DFT results

[r2SCAN+rVV10] α-cristobalite SiO2(101) with 4.9 single silanols per nm², band of the O-H stretch of OH bonded to Zn (one mode per cell) at the reacting site before the step Zn-O-H* + HfCl4 → Zn-O-HfCl3* + HCl (earlier: ZnMe2 binds at O-H and loses Me as CH4, then H2O replaces the grafted group's Me with OH, releasing CH4), 1.6 nm² cell (remark: not checked against measurements): infrared band strength per cell for out-of-plane polarisation = 4.1 km/mol